{"compound": "monoclinic HfO2", "space_group": "P21/c", "system": "Ta on Hf's site next to interstitial H, net spin 1 μB at charge +1 and 0 μB at charge 0, in a metastable form at charge +1", "method": "HSE06", "remark": "one charge is never the lowest (negative U); a lower electronic state was found; one vibration describes it poorly; such values missed their lab check", "S (q = +1, from the q = 0 geometry)": 27, "effective phonon frequency ħΩ for charge state +1 in the +1/0 configuration coordinate diagram [meV]": 80, "S (q = 0, from the q = +1 geometry)": 47, "effective phonon frequency ħΩ for charge state 0 in the +1/0 configuration coordinate diagram [meV]": 67}
{"compound": "alpha-quartz SiO2", "space_group": "P3221", "system": "F on O's site next to interstitial H, net spin 1 μB at charge -1 and 0 μB at charge -2", "method": "r2SCAN", "remark": "it has rearranged away from the named sites; one charge is never the lowest (negative U); the pair isn't bound at some charges; one vibration describes it poorly; such values missed their lab check", "S (q = -1, from the q = -2 geometry)": 48, "effective phonon frequency ħΩ for charge state -1 in the -1/-2 configuration coordinate diagram [meV]": 30, "S (q = -2, from the q = -1 geometry)": 55, "effective phonon frequency ħΩ for charge state -2 in the -1/-2 configuration coordinate diagram [meV]": 33, "spectral width of the emission at T = 0 K (h⁺ capture, initial q = -2) [eV]": 0.62}
{"compound": "monoclinic zirconia", "space_group": "P21/c", "system": "point defect O(i), total magnetic moment 0 μB for q = 0 and 1 μB for q = -1", "method": "HSE06", "remark": "a lower electronic state was found; one charge is never the lowest (negative U); one vibration describes it poorly; from an extrapolated curve; such values missed their lab check", "S (q = -1, from the q = 0 geometry)": 120}
{"compound": "ordered Hf0.5Zr0.5O2", "space_group": "Pc", "system": "W(Hf)–H(i) center, total magnetic moment 2 μB for q = +1 and 1 μB for q = 0, metastable configuration at q = +1", "method": "HSE06", "remark": "a lower electronic state was found; one vibration describes it poorly; such values missed their lab check", "S (q = +1, from the q = 0 geometry)": 38, "effective phonon frequency ħΩ for charge state +1 in the +1/0 configuration coordinate diagram [meV]": 83, "effective phonon frequency ħΩ for charge state 0 in the +1/0 configuration coordinate diagram [meV]": 88}
{"compound": "β-gallium oxide", "space_group": "C2/m", "system": "C(O)–V(O) center, first O site 3-coordinate by Ga, mean 1.91 Å, second O site 4-coordinate by Ga, mean 2.01 Å, spin-only moments 0 μB (charge 0) and 1 μB (charge -1)", "method": "DD-r2SCAN", "remark": "one charge is never the lowest (negative U); one vibration describes it poorly; from an extrapolated curve; such values missed their lab check", "S (q = -1, from the q = 0 geometry)": 120}
{"compound": "cubic yttrium oxide", "space_group": "Ia-3", "system": "point defect V(Y), Y site type: 6 × O at mean 2.28 Å, spin polarization 0 μB at q = -1 and 1 μB at q = -2, metastable minimum used for q = -2", "method": "DD-r2SCAN", "remark": "one charge is never the lowest (negative U); a lower electronic state was found; one vibration describes it poorly; such values missed their lab check", "S (q = -1, from the q = -2 geometry)": 27, "effective phonon frequency ħΩ for charge state -1 in the -1/-2 configuration coordinate diagram [meV]": 112, "S (q = -2, from the q = -1 geometry)": 110, "effective phonon frequency ħΩ for charge state -2 in the -1/-2 configuration coordinate diagram [meV]": 42}
{"compound": "zincblende zinc selenide", "space_group": "F-43m", "system": "point defect As(Se), total magnetic moment 0 μB for q = +1 and 1 μB for q = 0", "method": "DD-r2SCAN", "remark": "one vibration describes it poorly; from an extrapolated curve; such values missed their lab check", "S (q = +1, from the q = 0 geometry)": 22}
{"compound": "IGZO", "space_group": "P2/m", "system": "Li(Zn)–Li(Zn) center, no cation disorder, net spin moment 0 μB in charge state 0 and 1 μB in charge state -1, charge state -1 being a metastable configuration", "method": "HSE06", "remark": "one vibration describes it poorly; from an extrapolated curve; such values missed their lab check", "S (q = 0, from the q = -1 geometry)": 27, "S (q = -1, from the q = 0 geometry)": 99}
{"compound": "cubic scandium oxide", "space_group": "Ia-3", "system": "point defect N(O), total magnetic moment 0 μB for q = +1 and 1 μB for q = 0", "method": "DD-r2SCAN", "remark": "a lower electronic state was found; one vibration describes it poorly; such values missed their lab check", "S (q = +1, from the q = 0 geometry)": 29, "effective phonon frequency ħΩ for charge state +1 in the +1/0 configuration coordinate diagram [meV]": 78, "S (q = 0, from the q = +1 geometry)": 84, "effective phonon frequency ħΩ for charge state 0 in the +1/0 configuration coordinate diagram [meV]": 48}
{"compound": "α-quartz germanium dioxide", "space_group": "P3121", "system": "point defect F(O), total magnetic moment 0 μB for q = +1 and 1 μB for q = 0", "method": "HISS", "remark": "one charge is never the lowest (negative U); one vibration describes it poorly; from an extrapolated curve; such values missed their lab check", "S (q = 0, from the q = +1 geometry)": 89}
{"compound": "diamond cubic Si", "space_group": "Fd-3m", "system": "As on Si's site next to interstitial Si, net spin 0 μB at charge +1 and 1 μB at charge 0", "method": "DD-r2SCAN", "remark": "it has rearranged away from the named sites; one vibration describes it poorly; such values missed their lab check", "S (q = +1, from the q = 0 geometry)": 20, "effective phonon frequency ħΩ for charge state +1 in the +1/0 configuration coordinate diagram [meV]": 13, "S (q = 0, from the q = +1 geometry)": 25, "effective phonon frequency ħΩ for charge state 0 in the +1/0 configuration coordinate diagram [meV]": 14, "luminescence band width at 0 K for capture of an electron by the defect with charge +1 [eV]": 0.07}
{"compound": "diamond-cubic germanium", "system": "S(Ge)–F(i) center, total magnetic moment 1 μB for q = 0 and 0 μB for q = -1", "method": "DD-r2SCAN", "remark": "one charge is never the lowest (negative U); it has rearranged away from the named sites; one vibration describes it poorly; from an extrapolated curve; such values missed their lab check", "S (q = -1, from the q = 0 geometry)": 23}
{"compound": "β-silicon nitride", "system": "point defect Tc(Si), total magnetic moment 2 μB for q = -3 and 3 μB for q = -4, metastable configuration at q = -3", "method": "r2SCAN", "remark": "one charge is never the lowest (negative U); an unsure charge correction; one vibration describes it poorly; such values missed their lab check", "S (q = -3, from the q = -4 geometry)": 22, "effective phonon frequency ħΩ for charge state -3 in the -3/-4 configuration coordinate diagram [meV]": 50, "S (q = -4, from the q = -3 geometry)": 17, "effective phonon frequency ħΩ for charge state -4 in the -3/-4 configuration coordinate diagram [meV]": 55, "luminescence band width at 0 K for capture of an electron by the defect with charge -3 [eV]": 0.43, "spectral width of the emission at T = 0 K (h⁺ capture, initial q = -4) [eV]": 0.43}
{"compound": "wurtzite zinc oxide", "space_group": "P63mc", "system": "N(O)–H(i) center, total magnetic moment 1 μB for q = +1 and 0 μB for q = 0, metastable configuration at q = 0", "method": "HISS", "remark": "one vibration describes it poorly; such values missed their lab check", "S (q = +1, from the q = 0 geometry)": 22, "effective phonon frequency ħΩ for charge state +1 in the +1/0 configuration coordinate diagram [meV]": 38, "S (q = 0, from the q = +1 geometry)": 27, "effective phonon frequency ħΩ for charge state 0 in the +1/0 configuration coordinate diagram [meV]": 46, "luminescence band width at 0 K for capture of an electron by the defect with charge +1 [eV]": 0.37}
{"compound": "zinc-blende GaSb", "space_group": "F-43m", "system": "vacancy of Sb, net spin 1 μB at charge 0 and 0 μB at charge -1", "method": "HSE06", "remark": "one charge is never the lowest (negative U); the same atoms are lower as another defect; one vibration describes it poorly; from an extrapolated curve; such values missed their lab check", "S (q = 0, from the q = -1 geometry)": 51}
{"compound": "rhombohedral perovskite lanthanum aluminate", "system": "point defect N(O), total magnetic moment 0 μB for q = +3 and 1 μB for q = +2, metastable configuration at q = +3", "method": "HSE06", "remark": "a lower electronic state was found; one charge is never the lowest (negative U); one vibration describes it poorly; such values missed their lab check", "S (q = +3, from the q = +2 geometry)": 27, "effective phonon frequency ħΩ for charge state +3 in the +3/+2 configuration coordinate diagram [meV]": 48, "effective phonon frequency ħΩ for charge state +2 in the +3/+2 configuration coordinate diagram [meV]": 32}
{"compound": "rutile SnO2", "space_group": "P42/mnm", "system": "S on O's site, net spin 0 μB at charge +6 and 1 μB at charge +5, in a metastable form at charge +5", "method": "HSE06", "remark": "it has rearranged away from the named sites; one charge is never the lowest (negative U); the same atoms are lower as another defect; an unsure charge correction; one vibration describes it poorly; from an extrapolated curve; such values missed their lab check", "S (q = +5, from the q = +6 geometry)": 86}
{"compound": "zincblende gallium arsenide", "space_group": "F-43m", "system": "Si(As)–V(As) center, total magnetic moment 1 μB for q = -1 and 0 μB for q = -2, metastable configuration at q = -1", "method": "DD-r2SCAN", "remark": "one charge is never the lowest (negative U); the pair isn't bound at some charges; one vibration describes it poorly; such values missed their lab check", "S (q = -1, from the q = -2 geometry)": 55, "effective phonon frequency ħΩ for charge state -1 in the -1/-2 configuration coordinate diagram [meV]": 10, "S (q = -2, from the q = -1 geometry)": 38, "effective phonon frequency ħΩ for charge state -2 in the -1/-2 configuration coordinate diagram [meV]": 13, "spectral width of the emission at T = 0 K (h⁺ capture, initial q = -2) [eV]": 0.08}
{"compound": "hexagonal lanthanum oxide", "space_group": "P-3m1", "system": "point defect Fe(La), total magnetic moment 7 μB for q = +2 and 6 μB for q = +1", "method": "r2SCAN", "remark": "the spin is unsure; one vibration describes it poorly; from an extrapolated curve; such values missed their lab check", "S (q = +2, from the q = +1 geometry)": 31}